Computed values

| formula | space group | functional | longitudinal acoustic velocity (polycrystalline average) [km/s] | S-wave velocity of the polycrystalline material [km/s] | Debye temperature derived from elastic moduli [K] |
|---|---|---|---|---|---|
| ZrAgIn | F-43m | HSEsol | 4.689 | 2.505 | 297.9 |